Simulation summary

## amorphous In-Ga-Zn oxide (In:Ga:Zn = 1:4:1), Ga atom (neighbours O at 1.86, 1.88, 2.14, 2.14 and 2.33 Å; nearest metal Ga at 2.68 Å; 3.41 Å from the defect) at an O vacancy holding one H (charge 0; as H on metal; the missing O was bonded to 2 Ga; nearest metals Ga at 1.8 Å, Ga at 2.5 Å, Zn at 2.7 Å, Ga at 2.8 Å and Zn at 3.0 Å)
DFT (r2SCAN) results
remark: a learned potential made the glass; this form is never the stable one in HSE06
local s spin magnetization inside the PAW sphere: 0.030 electrons
l = 1 projected spin population in the atom's PAW augmentation sphere: 0.027 electrons
d-projected spin population within the atomic PAW sphere: 0.015 electrons

## wet-etch reaction in which HF in water breaks the Si-Si bond of silicon modeled as a Si(OH)2F-SiH3 cluster, microsolvated by 3 extra waters, 1 mol/L etchant, associative route
ωB97M-V/C-PCM//B3LYP-D4 results
remark: this method missed its lab check
Gibbs free energy of association of the separated reactants into the reactant complex at 25 °C: 25.0 kJ mol⁻¹
G_rel of the 1st TS (Si–F formation with 2-fold H transfer, 25 °C, separated reactants as reference): 43.3 kJ mol⁻¹
Gibbs free energy of the intermediate (adduct) relative to the separated reactants at 25 °C: 31.1 kJ mol⁻¹
ΔG(TS2) vs. separated reactants (Si–Si cleavage, 3 H transfers, 25 °C): 91.3 kJ mol⁻¹
Gibbs free energy of the product complex relative to the separated reactants at 25 °C: -116.4 kJ mol⁻¹

## model 2 of the a-SiO2/a-InGaZnO4 interface with a nearby O vacancy and added H, a-SiO2 side of interface 1, d = 5.7 Å
TASK results
remark: one site in one model; the same calculation in HSE06 missed its lab check
(+1/0) charge transition level above the a-InGaZnO4 VBM: 2.38 eV

## the reactant complex of the gas-phase abstraction Pt(MeCp)(CH3)3 + Cl → Pt(MeCp)(CH2)(CH3)2 + HCl, doublet
ωB97M-V//ωB97X-D3(BJ) results
remark: not checked against measurements
H_rel (298 K, separated reactants as zero): -121.6 kJ mol⁻¹

## gas-phase conversion of TiBr4 to Ti(OOH)Br3 via protonolysis by H2O2 with release of HBr
r²SCAN-D4//ωB97X-D3(BJ) results
remark: the same calculation in ωB97M-V missed its lab check on transition metals' reaction enthalpies
heat of reaction ΔH at 298 K: -16.7 kJ mol⁻¹

## hydroxylated monoclinic HfO2(-111) surface (2.3 terminal OH/nm², 2.3 bridging OH/nm²), surface Hf atom (bonded to 7 O, and to F of the adsorbate; 1.9 Å below the adsorbate-free surface's top heavy atom) beside reacted ClF3 (split into ClF2 (on Hf) and F (on Hf)), at a coverage of 0.76/nm²
HSE06 ΔSCF on r²SCAN+rVV10 geometries results
remark: its lab check passed, but had no case like this; other products may be lower; less sure for a transition metal in a compound
EB(Hf 4f7/2) − EB(substrate Hf 4f7/2): 0.67 eV

## gas-phase dissociation GaCl(OEt)⁻ → GaCl⁻ + OEt
ωB97M-V//ωB97X-D3(BJ) results
remark: not checked against measurements; a structure keeps a stray imaginary mode
fragmentation energy at 0 K: 3.94 eV

## fluorinated wurtzite ZnO(0001), with 5.6 bridging F per nm², etch step *ZnF + HCl(g) → *ZnF-Cl + H (on 1 F) (HCl splitting its H-Cl bond), initial bonds (Å) of one O at the site: Zn 1.94, Zn 2.01, Zn 2.04, Zn 2.05, cell area (nm²): 1.08
r²SCAN+rVV10 results
remark: not checked against measurements; no saddle was found; the polar slab has an unscreened field
Ea from the start of the path: 0.00 eV

## amorphous In-Zn oxide (In:Zn = 2:1), O atom (bonded to 2 In and 1 Zn; 1.73 Å from the defect) at interstitial H (charge +1; as a hydroxyl; nearest metals Zn at 2.4 Å, In at 2.7 Å, In at 2.7 Å, Zn at 2.8 Å and In at 2.9 Å)
HSE06 on r²SCAN geometries results
remark: such values missed their lab check; a learned potential made the glass; includes a lasting rearrangement of the glass
oxygen-17 quadrupolar coupling C_Q: 2.30 MHz

## second transition state in the aqueous cleavage of the Si-N bond of Si(NH2)2F-NHSiH3 (a cluster model of silicon nitride) by H2O2 (keeping its O-O bond), 3 further explicit waters, etchant at 1 mol/L, associative path; at this point: H transfer
B3LYP-D4/C-PCM results
remark: a structure keeps a stray imaginary mode
r(Si–N_leaving): 1.721 Å
imaginary frequency (absolute value): 712 cm-1

## aluminum (space group #225), O atoms dispersed at random in the lattice interstices, c = 2.9/100 per lattice site
DFT (PBEsol) results
typical nearest-neighbour O–O separation: 5.57 Å
typical nearest-neighbor distance from O to Al: 1.88 Å
typical nearest-neighbour Al–Al separation: 2.82 Å

## bare Mo(110), reaction Mo(CO)6 → Mo(CO)5* + CO*, 1.12 nm² cell
rev-vdW-DF2//r²SCAN+rVV10 results
remark: not checked against measurements
annealed-surface reaction energy, separated reactants to adsorbed products: -5.30 eV

## Ga2O3 in the amorphous phase, Ga atom (bonded to 4 O; 2.41 Å from the defect) at interstitial H (charge -1; as a hydroxyl; nearest metals Ga at 2.4 Å, Ga at 2.6 Å, Ga at 2.7 Å, Ga at 2.8 Å and Ga at 2.9 Å)
DFT (r2SCAN) results
remark: such values missed their lab check; a learned potential made the glass; metals trap two of the electrons, and in HSE06 such forms are almost never as stable as charge +1; includes a lasting rearrangement of the glass
⁷¹Ga quadrupolar coupling constant C_Q: 19.8 MHz
asymmetry parameter of the nuclear quadrupole interaction: 0.71

## isolated Ru atom on substrate-free 1H-WSe2 single layer with a through-thickness Se divacancy, one Se atom missing from each face at the same lateral site
RPBE on r²SCAN+rVV10 geometries results
remark: the same calculation in r2SCAN+rVV10 missed its lab check
E_sheet + E_free atom − E_sheet+atom at the most stable site: 3.81 eV
ETS − E_free atom for penetration through the sheet: -1.77 eV
ΔE at the most stable site, relative to an adatom on the defect-free sheet: -2.21 eV
ΔETS for passing through the sheet (ref. adatom on pristine sheet): -0.16 eV

## beta-silicon carbide, B on the C site, 3C polytype, charge 0, spin 1/2, about C1 symmetry, nucleus: C with 4 Si at 1.88 to 1.91 Å, 3.04 Å from the atom with the most spin
r²SCAN on HSE06 geometries results
remark: in a test radical the isotropic part was over 25% off the all-electron value
isotropic ¹³C hyperfine coupling constant: 14.1 MHz
dipolar ¹³C hyperfine coupling constant T (A∥ = a_iso + 2T): 6.10 MHz

## clean W(110) surface, reaction [C2H6N]* + HfCpCl3 → Cl* + [C2H6N]Hf(C5H5)Cl2 (HfCpCl3 = trichloro(cyclopentadienyl)hafnium) at a full inhibitor layer of bis(dimethylamino)dimethylsilane (bound by SiMe2(NMe2)2 → SiC4H12N* + C2H6N*; 1.3 per nm²), cell footprint 1.48 nm², gas pressure set to 10 Pa
transition-state theory on optB88-vdW//r²SCAN+rVV10 results
remark: not checked against measurements; a higher saddle may lie on the way; from a constrained structure, not a true saddle; the separated products may be too high; the top may be a constrained point on the way into the layer; with estimated vibrations
lg(r_net / s⁻¹) per site, competing pathways excluded, T = 150 °C: -17.4
lg(r_net / s⁻¹) per site, competing pathways excluded, T = 250 °C: -14.4
lg(r_net / s⁻¹) per site, competing pathways excluded, T = 350 °C: -12.4

## Al adatom on Al/Mo-terminated A15 Mo3Al(100), bulk-truncated surface, most stable termination
r²SCAN + transition-state theory with r²SCAN vibrations results
remark: this method missed its lab check on pure metals' adatoms; may include the magnetism of the slab's underside; uses lower magnetic states in which it wasn't relaxed; this ideal face wouldn't be stable in equilibrium
log10 D_fast (defect diffusivity in cm²/s along the faster of two orthogonal surface axes, 300 °C): -12.2

## Lu4C7 (space group #14), DFT-r2SCAN optimised structure, a0 < c0 < b0
PBEsol + Boltzmann transport with a constant mean free path results
remark: the same calculation in r2SCAN missed its lab check; its Fermi surface is small, so slight doping could change this greatly; it has a gap, or nearly one, in some functional, so may be no metal; the mean Hall coefficient's sign depends on the scattering that is assumed; so anisotropic that a polycrystal's value can lie far from the mean
ordinary RH at 295 K (low-field limit, directional average, negative if electron-like): 6.69 ×10⁻¹⁰ m³/C

## 8-formula-unit perovskite BaTiO3 cell containing 1 Ba in place of Ti and 1 vacant O site, lowest-energy configuration in the search, zero-stress geometry, symmetry Cm
DFT (LDA) results
remark: not checked against measurements; its symmetry isn't settled
calculated bandgap: 2.15 eV

## the gas-phase reaction cyclo[C(CH2CH3)CH2CH2CHCHCH] → cyclo[C(CH2)CH2CH2CHCHCH] + CH3
ωB97M(2)//PBE0-D3(BJ) results
ΔH_rxn at 298 K: 294.0 kJ mol⁻¹

## MgNiGe (space group #62), no grain boundaries, completely diffuse surface scattering, orientation average
PBEsol + a Boltzmann size-effect model results
remark: not checked against measurements; its bulk resistivity comes from a calculation that missed its lab check
film resistivity ρ at t = 5 nm, T = 295 K: 35.4 uOhm cm
film resistivity ρ at t = 10 nm, T = 295 K: 27.5 uOhm cm
film resistivity ρ at t = 20 nm, T = 295 K: 23.2 uOhm cm
film resistivity ρ at t = 50 nm, T = 295 K: 20.6 uOhm cm

## a-InGaO (In:Ga = 1:5), Ga atom (bonded to 6 O at 1.92 to 2.32 Å), melt-quench model no. 2, without defects
r²SCAN with semicore states results
remark: such values missed their lab check; a learned potential made the glass
⁷¹Ga quadrupolar coupling constant C_Q: -10.0 MHz

## the gas-phase dissociative electron attachment e⁻ + Htriaz → (CH3)2CHNN⁻ (as loosely held pieces) + NHiPr, parent molecule: 1,3-diisopropyltriazene
B2GP-PLYP-D3(BJ)//ωB97X-D3(BJ) results
remark: not checked against measurements
thermochemical threshold Eth(0 K): 1.21 eV

## a-In–Ga–Zn–O with cation ratio In:Ga:Zn = 1:1:4, O atom (neighbours Ga at 1.90 Å (which has 5 O), In at 2.10 Å (6 O), Zn at 2.11 Å (4 O), Zn at 2.20 Å (4 O); 2.79 Å from the defect) at an O vacancy (charge 0; the missing O was bonded to 1 Ga and 3 Zn; nearest metals Zn at 1.5 Å, Ga at 1.6 Å, Zn at 2.2 Å, Zn at 2.6 Å and Zn at 2.8 Å)
r²SCAN ΔSCF results
remark: not checked against measurements; a learned potential made the glass; includes a lasting rearrangement of the glass
O 1s core-level binding energy shift relative to the O average in the defect-free film: -0.14 eV